Simulation summary

bare Rh(111), surface Rh atom (bonded to 9 Rh, and to 2 C of the adsorbate; 0.1 Å above the adsorbate-free surface's top heavy atom; one of 2 alike) beside intact adsorbed pyridine, coverage 1.01 per nm² by RPBE ΔSCF on r2SCAN+rVV10 geometries (remark: its lab check passed, but had no case like this) -> Rh 3d5/2 core-electron binding energy (CEBE) from E$_{F}$ on a scale anchored to one measured line 307.11 eV, Rh 3d5/2 BE shift from the substrate signal -0.11 eV